Simulation summary

HISS run on O interstitial in low-density amorphous InGaZnO4 (4.75 g/cm³), site whose relaxed q = 0 state is a peroxy group, bonds in Å: first O to Ga 1.91 and In 2.21, second O to Zn 2.06 and In 2.22 (remark: a learned potential made the glass; not checked against measurements, and a related check on crystals missed; one site in one model) finished: transition level below conduction band (0/-2) = 1.43 eV, transition level above valence band (0/-2) = 1.61 eV